Simulation summary

## Sn3S2Se4 (space group P-3m1)
r2SCAN+D3(BJ) results
lattice constant a: 3.771 Å
c: 18.39 Å
mass per unit volume: 5.398 g cm⁻³
⟨d_NN⟩: 2.665 Å

## Cu2Co2N (space group P4/mmm)
DFT-PBE results
magnetization M: 0.58 μB/atom

## half-Heusler CuMgSb, ε_biax = -0.75% in the (001) plane
DFT-PBEsol results
near-Fermi-level density of states (DOS, window half-width ≈ 0.2 eV): 0.142 states/eV per atom
strain energy per atom: 0.950 meV per atom
direction-averaged in-plane stress σ_ip (positive for tension): -0.981 GPa

## PdRbCsBr5F (space group Imm2)
DFT-r2SCAN results
heat of formation: -1.44 eV per atom

## C3Si2 (space group R3m), ε_biax = +1% in the (0001) plane
DFT-r2SCAN results
CBM effective mass: 0.42 m_0

## SiGe5N8 (space group Pm), -0.75% axial strain in the [001] direction
HSE06@PBE results
theoretical VBM–CBM gap: 4.08 eV

## B2NSb (space group P-6m2), cell parameters taken from B2NAs
DFT (LDA) results
near-Fermi-level density of states (DOS, window half-width ≈ 0.2 eV): 0.067 states/eV per atom

## intermetallic NbRu (space group P4/mmm)
DFT-PBEsol results
near-Fermi-level density of states (DOS, window half-width ≈ 0.2 eV): 1.166 states/eV per atom
mean Fermi velocity ⟨v_F⟩: 4.629 10⁵ m/s